Calculated properties

According to PBE+D3(BJ), AlB5N5P (space group Cm) (+2.25% shear strain between [100] and [010]) has a nearest-neighbor distance averaged over all atoms of 1.516 Å, a shortest N–neighbor distance in the first coordination shell of 1.430 Å and a maximum distance from N to its first-shell neighbors of 1.475 Å.
According to HSE06@PBE, a sheet of HfZr2S6 (+3% uniaxial strain in its plane, at right angles to a shortest lattice vector, other dimensions held) has an IP of 6.94 eV.
At the PBE level, Sc₂Ni₄Al₃C₃ (space group Cmcm) shows a cell volume per atom of 12.2 Å3/atom.
At the PBE level, WMoO₅ (space group Amm2) (-1.5% biaxial strain in the (100) plane) shows a density of states within about 0.2 eV of the Fermi energy of 0.333 states/eV per atom, an elastic strain energy of 11.67 meV atom⁻¹ and an average of the two in-plane principal stresses (tension taken as positive) of -9.187 GPa.